Simulation summary

Within DFT-r2SCAN, the Co_Ni defect in hexagonal Mg₂Sc₃Ni₃ in P6₃/mcm (1/12 substitution) is found to have a density of states N(E) averaged over approximately E_F ± 0.4 eV of 0.760 states/eV per atom.
The V_In (q = 0) defect in monoclinic AuAg₆In₂ in C2/m (36-atom supercell) was studied in DFT-r2SCAN, where its density of states N(E) averaged over approximately E_F ± 0.4 eV equals 0.281 states/eV per atom.
Within DFT-PBEsol, the F_O defect in tetragonal Cs₃PtO₄ in I4/mmm (1/16 substitution) is found to have a density of states N(E) averaged over approximately E_F ± 0.4 eV of 0.874 states/eV per atom.
Within OFR2, a neutral La-on-Au antisite in LaAuGa2 in R-3m (32-atom cell) is found to have a density of states N(E) averaged over approximately E_F ± 0.4 eV of 0.464 states/eV per atom.
The Cd_Ag defect in orthorhombic Ba₂AgZn₃ in Fmmm (1/4 substitution) was studied in DFT-HSE06, where its density of states N(E) averaged over approximately E_F ± 0.4 eV equals 0.621 states/eV per atom.
Within HSEsol, Mn substituting for Nb in NbCo2 in Fd-3m (1 in 8) is found to have a density of states N(E) averaged over approximately E_F ± 0.4 eV of 0.522 states/eV per atom, a spin polarization ratio near the Fermi energy of 1.69 %, a net magnetic moment of the simulation cell (spin only) of 38.06 μ_B and a maximum atom-resolved spin moment of 4.057 μ_B.
Within HISS, the V_Te (q = 0) defect (2-fold site) in monoclinic As₂Te₅ in C2/m (35-atom supercell) is found to have a density of states N(E) averaged over approximately E_F ± 0.4 eV of 0.190 states/eV per atom.
Within r²SCAN+SOC, the Tl_Al defect in trigonal AuAl in P3̄1m (1/18 substitution) is found to have a density of states N(E) averaged over approximately E_F ± 0.4 eV of 0.204 states/eV per atom.